Calculated properties

DFT (PBEsol) run on tetragonal Pt2SSe [P4/mmm, No. 123] finished: ΔEf = 0.0 eV per atom